First-principles data

Compound & Symmetry & System & Theory & Remark & Result \\
\hline
isolated neutral Ti–Tc atom pair & - & lowest electronic state found, head-on collision, by centre-of-mass energy & scalar-relativistic Hartree-Fock & not checked against measurements & distance of closest approach (at 10 eV) 1.508 Å; distance of closest approach (at 30 eV) 1.254 Å; distance of closest approach (at 100 eV) 1.010 Å; distance of closest approach (at 300 eV) 0.802 Å; distance of closest approach (at 1000 eV) 0.585 Å; distance of closest approach (at 3000 eV) 0.4022 Å \\
amorphous In-Ga-Zn-O (In:Ga:Zn = 3:1:2) & - & O atom (bonded to 1 In and 2 Ga; 2.67 Å from the defect) at an O vacancy (charge +2; the missing O was bonded to 2 In and 1 Ga; nearest metals In at 2.3 Å, In at 2.4 Å, Ga at 2.6 Å, Zn at 3.4 Å and Ga at 3.5 Å) & r2SCAN & such values missed their lab check; a learned potential made the glass & quadrupole coupling C_Q of ¹⁷O 3.27 MHz; field-gradient asymmetry η 0.66 \\
B/P co-doped amorphous silica (3 B and 2 P per 14 Si, Si$_{28}$B$_6$P$_4$O$_{75}$ supercell) & - & reaction P-O + H2O → P-OH + H-O of one molecule with one P-O bond, at one 1.56 Å bond picked as typical, with the attacked P bonded to 4 O, and the leaving O to 1 P and 1 Si at an angle of 151° to the bond & PBE0-D3(BJ) on r²SCAN+rVV10 geometries & the glass is a bond-switching model; the highest of 2 saddles; the H passes by way of another atom; a higher saddle may lie on the way & calculated gap of the cell at Γ (at the transition state) 6.95 eV \\
BaSnO$_3$ perovskite & - & (001) film at 0% biaxial strain, space group I4/mcm, pseudocubic axes a ≤ b & PBEsol & not checked against measurements; its symmetry isn't settled & lattice constant a 4.122 Å; lattice constant b 4.122 Å; lattice constant c 4.120 Å; volume per formula unit 70.02 Å³; mean bond angle at the anions that join octahedra 175.8 degrees \\
gas-phase DEA reaction SnCl$_2$(AsH$_3$) + e⁻ → SnCl(AsH$_3$) + Cl⁻ & - & - & r²SCAN-D4//ωB97X-D3(BJ) & not checked against measurements & thermochemical threshold energy at 0 K 0.40 eV \\
cyclo[CCCHCHCH] adsorbed on Mo/Si-terminated tetragonal MoSi2(110) & - & - & optB88-vdW//rev-vdW-DF2 & the same calculation in rev-vdW-DF2 missed its lab check & formation energy (against CH4(g) and H2(g)) 4.77 eV \\
Se_S point defect in suspended monolayer 1T-PtS$_2$ & - & - & dielectric-dependent range-separated hybrid r²SCAN & a charge is only barely stable; such values missed their lab check & transition level above valence band (+1/0) 0.03 eV; transition level below conduction band (+1/0) 3.13 eV; transition level relative to the vacuum level (+1/0) -7.24 eV \\
2H-tungsten diselenide & - & vacancy-Mo pair (V$_{Se}$–Mo$_{W}$), 2H polytype, at the measured lattice, charge 0, atom: Se with 1 Mo at 2.49 Å and 2 W at 2.49 Å, 2.5 Å from the defect & PBEsol ΔSCF on r²SCAN geometries & such values missed their lab check, which had only other elements & core-level Se 3d binding-energy shift (relative to the perfect crystal) -0.12 eV \\
an isolated pair of neutral Tc and La atoms & - & lowest electronic state found, head-on collision, by centre-of-mass energy & scalar-relativistic r²SCAN & not checked against measurements & distance of closest approach (at 300 eV) 0.965 Å; distance of closest approach (at 1000 eV) 0.713 Å; distance of closest approach (at 3000 eV) 0.516 Å \\
bare NiAl (110) substrate & - & surface Ni atom (bonded to 6 Al and 4 Ni, and to C of the adsorbate; 0.1 Å below the adsorbate-free surface's top heavy atom) beside intact adsorbed HCOOH, coverage 1.08 per nm² & RPBE ΔSCF on r²SCAN+rVV10 geometries & its lab check passed, but had no case like this & core-level Ni 2p3/2 binding energy (from the Fermi level, calibrated to one measured line) 853.08 eV; core-level Ni 2p3/2 binding-energy shift (relative to the substrate's own line) 0.21 eV \\
the reaction AlHCl* → AlCl* + H* on Al/Co-terminated CoAl(110) & - & - & optB88-vdW//rev-vdW-DF2 & this method puts whole depositions too far uphill & reaction energy (each species adsorbed separately) -0.15 eV \\
free-standing (110) slab of tetragonal (P42/nmc) HfO$_2$ with 8 cation layers & - & indexed on a 3.6 × 3.6 × 5.2 Å cell, with 2 × (O replaced by 2 F) on each face per 26 Å² cell & LDA on r²SCAN+rVV10 geometries & not checked against measurements & energy of the crystal that it was cut from relative to the bulk monoclinic (P21/c) phase 114.6 meV per cation \\
antiparallel (AP) bilayer with SnSe$_2$ above ZrSe$_2$ in the sliding transition from initial AbC AcB to final AbC BaC stacking & - & sites lettered from the bottom, anions in capitals, strained to a common lattice & LDA & not checked against measurements; the LDA lacks long-range dispersion & interlayer binding energy (in AbC AcB stacking) 13.49 meV/Å² \\
B4C & Cm & Sn on C's site, on the 2a site with 6 B neighbours at a mean 1.74 Å & DD-RSH-CAM & - & highest stable charge 1 e; lowest stable charge -2 e \\
Si(100)-(2×1):F with one F per dimer atom & - & etch step (*Si)2(*SiF)SiF + ClF(g) → (*Si)(*SiF)SiF2 + *SiCl (ClF breaking the Si-Si back bond), 1.18 nm² cell & transition-state theory on HSE06-D3(BJ)//r²SCAN+rVV10 & r2SCAN+rVV10 missed its lab check on barriers; a lower path may exist & log10 of the rate of crossing the barrier in s⁻¹ (from the gas at 1 Torr, per free site, 25 °C) -5.6; log10 of the rate of crossing the barrier in s⁻¹ (from the gas at 1 Torr, per free site, 250 °C) -2.0; log10 of the rate of crossing the barrier in s⁻¹ (from the gas at 1 Torr, per free site, 600 °C) 0.1; log10 of the rate constant of crossing the barrier in s⁻¹ (from the adsorbed state, 25 °C) 1.2; log10 of the rate constant of crossing the barrier in s⁻¹ (from the adsorbed state, 250 °C) 6.2 \\
reaction SiN(CH$_3$)$_2$(a) → N(CH$_3$)$_2$(a) + Si(a) on Mo$_3$Si(110) (Si termination) & - & - & r²SCAN+rVV10//rev-vdW-DF2 & the same calculation in rev-vdW-DF2 missed its lab check & activation barrier from the adsorbed reactant 0.24 eV \\